DFT results

According to PET-OMat-S (machine-learned potential), MnZnHf2O6 (space group R3) (remark: without LO-TO splitting) has a highest-frequency Γ mode without LO–TO splitting of 642 cm⁻¹.
At the EAM (force field) level, TiMoCo6 (space group P4/mmm) shows a lowest zone-center optical phonon frequency (negative if imaginary) of 89.12 cm⁻¹.
At the DFT-PBEsol level, Ni shows a total magnetic moment per atom of 0.58 μB/atom. When it is measured, the saturation moment per atom is 0.61 μB (fcc).
According to DFT (r2SCAN), VNbO4 (space group P-421m) (spins ferromagnetic) has a largest atomic spin magnetic moment of 1.752 Bohr magnetons.